Fe2CuAl3 (space group P4/mmm, No. 123)
functional: GGA-PBEsol
density of electronic states g(E) within roughly 0.4 eV on either side of the Fermi level: 0.858 states/eV per atom
near-EF spin polarization: -3.98 %
largest atomic spin magnetic moment: 0.049 μB

Sc4Nb4SnGe3 (space group I4mm, No. 107)
functional: r2SCAN+rVV10
density of electronic states g(E) within roughly 0.4 eV on either side of the Fermi level: 0.724 states/eV per atom

Mo3Ir (space group Pm-3n)
functional: LDA
density of electronic states g(E) within roughly 0.4 eV on either side of the Fermi level: 1.070 states/eV per atom

VW3Se7Te (space group P3m1, No. 156)
functional: r2SCAN+SOC
density of electronic states g(E) within roughly 0.4 eV on either side of the Fermi level: 0.169 states/eV per atom
largest atomic spin magnetic moment: 1.086 μB
magnitude of the largest atomic orbital magnetic moment: 0.006 μB

Ba2MnCo3Sb4 (space group C222, No. 21)
functional: SCAN+rVV10
density of electronic states g(E) within roughly 0.4 eV on either side of the Fermi level: 0.561 states/eV per atom
near-EF spin polarization: -15.41 %
largest atomic spin magnetic moment: 3.746 μB

AgSn4 (space group Ccce, No. 68)
functional: GGA-PBEsol
density of electronic states g(E) within roughly 0.4 eV on either side of the Fermi level: 0.447 states/eV per atom
Γ-point frequency of the computational cell's topmost phonon branch: 149.0 cm-1

MgScCo3Ni (space group R3m)
functional: LDA
density of electronic states g(E) within roughly 0.4 eV on either side of the Fermi level: 1.127 states/eV per atom
near-EF spin polarization: -38.19 %
largest atomic spin magnetic moment: 1.095 μB

A15 Nb3Pt
functional: WC
density of electronic states g(E) within roughly 0.4 eV on either side of the Fermi level: 1.109 states/eV per atom

NbNiPt (space group C2/c, No. 15)
functional: LDA
density of electronic states g(E) within roughly 0.4 eV on either side of the Fermi level: 0.684 states/eV per atom

FeB-type hafnium monosilicide (space group Pnma, No. 62)
functional: SCAN
density of electronic states g(E) within roughly 0.4 eV on either side of the Fermi level: 0.258 states/eV per atom

PdAuIn2 (space group Immm, No. 71)
functional: GGA-PBEsol
density of electronic states g(E) within roughly 0.4 eV on either side of the Fermi level: 0.266 states/eV per atom
Γ-point frequency of the computational cell's topmost phonon branch: 150.2 cm-1

Y4Hf3ZrSb4 (space group C2/m)
functional: r2SCAN+rVV10
density of electronic states g(E) within roughly 0.4 eV on either side of the Fermi level: 0.880 states/eV per atom
E_mix (ref. YZrSb and YHfSb, both I4/mmm): -0.384 meV per atom

Ga2AlNAs2 (space group Cm, No. 8)
functional: GGA-PBEsol
density of electronic states g(E) within roughly 0.4 eV on either side of the Fermi level: 0.103 states/eV per atom

NbTeS (space group P2/m)
functional: rVV10
density of electronic states g(E) within roughly 0.4 eV on either side of the Fermi level: 0.579 states/eV per atom
Γ-point frequency of the computational cell's topmost phonon branch: 325.6 cm-1
E_mix (ref. NbTe2 and NbS2, both P-3m1): -8.851 meV per atom

Ag10InSn (space group C2/m)
functional: r2SCAN+SOC
density of electronic states g(E) within roughly 0.4 eV on either side of the Fermi level: 0.264 states/eV per atom

Nb8AlGaGe2 (space group P422)
functional: vdW-DF2
density of electronic states g(E) within roughly 0.4 eV on either side of the Fermi level: 0.793 states/eV per atom